{"compound": "pristine Ru(0001)", "system": "reaction RuCp2 → C10H9Ru* + H* (by C-H scission; RuCp2 = bis(cyclopentadienyl)ruthenium) at a full inhibitor layer of acetylacetone (enol) (bound by Hacac → C5H7O2* + ½ H2; 2.5 per nm²), 1.57 nm² cell", "method": "r²SCAN+rVV10", "remark": "the inhibitors move aside, over an unknown barrier", "transition-state Bader charge of the reacting C atom [e]": -0.25, "transition-state Bader charge of the reacting H atom [e]": -0.03}